formula, symmetry, theory, volume [Å³ per atom]
AgCd2S4Tl, I-42m, HSE, 25.7